Formula  Case  Functional  Remark  Result
Se + Sn system (two neutral atoms in free space)  lowest state found, E(AB) − E(A) − E(B)  scalar-relativistic Hartree-Fock  not checked against measurements  interatomic potential energy U(r) at r = 0.7 Å 842.0 eV; interatomic potential energy U(r) at r = 0.8 Å 516.5 eV; interatomic potential energy U(r) at r = 0.9 Å 315.7 eV; interatomic potential energy U(r) at r = 1 Å 196.1 eV; interatomic potential energy U(r) at r = 1.1 Å 125.0 eV; interatomic potential energy U(r) at r = 1.2 Å 81.36 eV
Li + O system (two neutral atoms in free space)  lowest state found, E(AB) − E(A) − E(B)  scalar-relativistic Hartree-Fock  not checked against measurements  interatomic potential energy U(r) at r = 0.05 Å 5101.9 eV; interatomic potential energy U(r) at r = 0.07 Å 3287.3 eV; interatomic potential energy U(r) at r = 0.1 Å 1999.4 eV; interatomic potential energy U(r) at r = 0.125 Å 1430.5 eV; interatomic potential energy U(r) at r = 0.15 Å 1065.8 eV; interatomic potential energy U(r) at r = 0.2 Å 633.9 eV
Ta + Re system (two neutral atoms in free space)  lowest state found, E(AB) − E(A) − E(B)  scalar-relativistic ωB97M-V  not checked against measurements  interatomic potential energy U(r) at r = 0.45 Å 7239.7 eV; interatomic potential energy U(r) at r = 0.5 Å 5085.7 eV; interatomic potential energy U(r) at r = 0.6 Å 2571.3 eV; interatomic potential energy U(r) at r = 0.7 Å 1382.7 eV; interatomic potential energy U(r) at r = 0.8 Å 778.4 eV; interatomic potential energy U(r) at r = 0.9 Å 449.2 eV
an isolated pair of neutral B and C atoms  lowest electronic state found, relative to the separate atoms  scalar-relativistic ωB97M-V  not checked against measurements  interatomic potential energy U(r) at r = 1.2 Å -2.461 eV